DFT results

We ran r2SCAN ΔSCF on r2SCAN+rVV10 geometries on an F atom (bonded to Mo, and to Hf of the surface; accepting an H bond from O; F-Mo 2.12 Å, F-surface Hf 2.16 Å; one of 2 alike) of intact adsorbed MoF6 on hydroxylated m-HfO2(-111) termination (per nm²: 2.3 terminal OH, 2.3 μ-OH, 2.3 H2O) (coverage 0.76 per nm²) (remark: its lab check passed, but had no case like this; a bond of the surface opens) and found that its BE(F 1s) relative to E_vac of the surface prior to adsorption (single-line experimental calibration) is 689.58 eV.